Calculated properties

1. RbSnTe2S (space group P-1): HSE06 volume per atom 39.3 Å³ per atom
2. tetragonal InAu2Sb (indium gold antimonide) (space group No. 123), (1 1 0) surface plane, 8.4 Å thick: HSE06 (remark: doubtful: it includes the strain energy of another functional's geometry) surface energy per unit area 0.34 J/m2
3. rhombohedral Al2AsP (space group No. 166), neutral As-on-Al antisite defect (next to 6 As), 32 atoms/cell: r2SCAN density of states within about 0.4 eV of the Fermi energy 0.258 states/eV per atom
4. trigonal Co-Pd-Ni compound Co3PdNi2 (space group No. 156), (11-20) surface plane, 3.8 Å thick: r2SCAN+rVV10 WF 4.43 eV
5. monoclinic Pb4S3Se (space group No. 11), (0 1 0) surface plane, 6.3 Å thick: HSE06 average nearest-neighbor distance 2.656 Å, film thickness t from the outermost nuclear positions 4.312 Å, separation of the closest pair of atoms 2.491 Å
6. monoclinic Zr6NiSi5 (zirconium nickel silicide) (space group No. 12), closely spaced impurity pair: PBEsol (remark: doubtful) defect–defect interaction energy (negative if attractive) 0.978 eV
7. tetragonal Pt-Ag-Cu-Al compound PtAgCuAl9 (space group No. 99), neutral C at an interstitial site, 48 atoms/cell: r2SCAN+SOC density of states within about 0.4 eV of the Fermi energy 0.293 states/eV per atom
8. SrZnF4 (space group C2/c), K substituting for Sr, 1 in 4: PBEsol calculated widest band gap in the vicinity of the Fermi level 5.212 eV, calculated E_LUMO − E_HOMO 0.000 eV